According to DFT (PBEsol), zirconium(III) nitride (Fm-3m, #225) (on the lattice of NbN) has a mean distance to the nearest neighbour of 2.189 Å and a mean distance from the Zr site to its 6 nearest neighbours of 2.189 Å.

At the DFT (PBE) level, Fe3SnGe (R3m) (-2.25% biaxial strain in the (0001) plane, other dimensions held) shows a mean distance to the nearest neighbour of 2.517 Å, a shortest distance from Sn to its first shell of neighbours of 2.546 Å and a longest distance from Sn to its first shell of neighbours of 2.784 Å.

According to DFT (PBEsol), Ge2PbSi (P3m1, #156) (on the lattice of SnSiGe2) has a mean distance to the nearest neighbour of 2.460 Å and a mean distance from the Pb site to its 4 nearest neighbours of 2.599 Å.

At the DFT-LDA level, SC16 gallium monoarsenide shows a mean distance to the nearest neighbour of 2.419 Å, a lattice constant a of 6.890 Å and a mean distance from the Ga site to its 4 nearest neighbours of 2.467 Å.

According to DFT (PBEsol), GeMgO2 (P21/m, #11) (on the lattice of SnMgO2) has a mean distance to the nearest neighbour of 1.998 Å and a mean distance from the Ge site to its 4 nearest neighbours of 2.066 Å.

According to DFT (PBE), α-Si3N4 (P31c) (+3% shear strain between [11-20] and [0001]) has a mean distance to the nearest neighbour of 1.739 Å, a shortest distance from Si to its first shell of neighbours of 1.729 Å and a longest distance from Si to its first shell of neighbours of 1.766 Å.

According to DFT (PBEsol), aluminum orthoniobate (I-4m2, #119) (on the lattice of TiNbO4) has a mean distance to the nearest neighbour of 1.961 Å and a mean distance from the Al site to its 6 nearest neighbours of 1.973 Å.

At the DFT (PBEsol) level, a 2D slab of tungsten(IV) telluride (+1.6% uniaxial strain in its plane, at right angles to a shortest lattice vector) shows a mean distance to the nearest neighbour of 2.709 Å, a height between the outermost atoms of 3.602 Å, a shortest distance from W to its first shell of neighbours of 2.709 Å, a longest distance from W to its first shell of neighbours of 2.719 Å and a transverse strain in the plane of -0.222 %.